First-principles data

clean Pt(111), Zn atom (in C2H5Zn; bonded to C, and to 3 Pt of the surface) of the adsorbed product of the step ZnEt2 → ZnEt* + Et*, surface coverage 0.94 nm⁻²
functional: r2SCAN+rVV10
remark: the program warned about the relaxation's electronic state; the product may have lower forms
Zn–C bond length: 1.95 angstrom
d_min(Zn_ads–Pt_surf): 2.54 angstrom
d_max(Zn–Pt_surf): 2.58 angstrom
z coordinate relative to the highest non-hydrogen atom of the slab without adsorbate: 2.0 angstrom